With PBEsol on r2SCAN+rVV10 geometries, we obtain for perovskite BaTiO₃ with 1 Ba replaced by Ca in a supercell of 8 formula units (stress-free, space group R3m, pseudocubic axes a ≤ b ≤ c) (remark: not checked against measurements; functionals give different space groups) a mean Born effective charge of Ba along a of 2.79 e, a mean Born effective charge of Ba along b of 2.79 e, a mean Born effective charge of Ba along c of 2.79 e, a mean Born effective charge of Ca along a of 2.61 e, a mean Born effective charge of Ca along b of 2.61 e and a mean Born effective charge of Ca along c of 2.61 e.